* (101) surface of α-cristobalite SiO2 with 4.9 Q³ silanols/nm², band of the antisymmetric Si-O stretch of O bonded to two Si (one mode per cell) at the reacting site after the step O-SiMe3* + SiH2Cl2 → O-SiH2Cl* + SiMe3Cl (earlier: SiMe3(NMe2) binds at O-H and loses NMe2 as HNMe2), 1.6 nm² cell: rev-vdW-DF2 (remark: such values missed their lab check in r2SCAN+rVV10; the product may have lower forms) harmonic wavenumber 1125 cm-1